harmonic transition-state theory on rev-vdW-DF2 gives NH3* → NH2* + H* on Mo(110) already carrying 7.1 × 10¹⁴ NH/cm² (surface cell area 1.12 nm²) (remark: this method missed its lab check on clean surfaces' barriers; the layer has a lower arrangement that the search missed; counts from the reactant's rearranged layer; the search may have missed a lower arrangement of the layer) a log10 of the backward rate constant in s⁻¹ (300 °C, per site at unit coverages) of 0.6.

harmonic transition-state theory on optB88-vdW//rev-vdW-DF2 predicts that bond scission in SiBr2N(CH3)2* yielding SiBrN(CH3)2* + Br* on hexagonal MoSi2(10-11) terminated by Si atoms (remark: the same calculation in rev-vdW-DF2 missed its lab check on barriers; the surface itself rearranges) has a log10 of the backward rate constant in s⁻¹ (300 °C, per site at unit coverages) of 5.5.

harmonic transition-state theory on optB88-vdW//rev-vdW-DF2 predicts that the reaction Ru(EtCp)(dmpd)* + H* → Ru(dmpd)* + EtCpH* on Ru(0001) (EtCpH: 1-ethylcyclopentadiene, dmpd: 2,4-dimethylpentadienyl) (remark: the same calculation in rev-vdW-DF2 missed its lab check on barriers; the path may rise further; only an estimate, as no saddle converged) has a log10 of the backward rate constant in s⁻¹ (300 °C, per site at unit coverages) of -9.6.

harmonic transition-state theory on r²SCAN+rVV10//rev-vdW-DF2 gives the reaction SiClN(CH3)2* → N(CH3)2* + SiCl* on Si/Ti-terminated C54-TiSi2(131) (axes a < b < c) (remark: the same calculation in rev-vdW-DF2 missed its lab check on barriers; only an estimate, as no saddle converged; a reactant or product has no intact minimum) a log10 of the backward rate constant in s⁻¹ (300 °C, per site at unit coverages) of 9.9.